Calculated properties

[r2SCAN meta-GGA] CaScPt2Zn [I-4m2]: wavelength (dip in reflectance) = 580 nm, reflectance (dip in reflectance) = 37 %
[r²SCAN+rVV10] PdZrTe2 [P21/c]: volume = 27 Å³/atom
[r2SCAN meta-GGA] Ti4C2BiS [P-6m2] (remark: metallic, and in good metals electrons carry most of the heat): bulk over shear modulus = 1.76, longitudinal sound speed = 6.19 km/s, transverse sound speed = 3.52 km/s, mean sound speed = 3.91 km/s, Debye temperature = 481 K, minimum lattice thermal conductivity = 1.3 W/(m K)
[r²SCAN+rVV10] CsTmSiS4 [P212121]: nearest neighbours (Si–S) = 2.10 Å, nearest neighbours (Tm–S) = 2.72 Å, nearest neighbours (Cs–S) = 3.40 Å
[r2SCAN meta-GGA] Nb5PdPt4 [P4/mmm]: energy of formation = -0.6 eV/atom
[r²SCAN shifted to the HSE06 gap] NaBaAgGeS4 [I-4]: refractive index at 589 nm (across c) = 2.36, refractive index at 589 nm (along c) = 2.27
[HSE06 hybrid DFT] C4H4Al2Br6N2 [P21/c]: computed band gap = 3.0 eV
[r2SCAN meta-GGA] Lu5Ge3 [P63/mcm]: mean Bader charge (Lu) = 1.30 e, mean Bader charge (Ge) = -2.16 e
[r²SCAN+U+rVV10] C4H12CoO9 [Cc]: magnetisation = 0.16 T
[r2SCAN meta-GGA] La2In3Sn3 [Pmmm]: elastic constant (C44) = 31.6 GPa, elastic constant (C55) = 27.4 GPa, elastic constant (C66) = 33.3 GPa
[r2SCAN meta-GGA] Sr3In2Ga3 [Cmcm]: interband ε2 (3 eV) = 14, interband ε2 (5 eV) = 4.1
[r²SCAN+U] NpO2Cl2 [Pnma]: nearest neighbours (Np–O) = 1.72 Å, nearest neighbours (Np–Cl) = 2.70 Å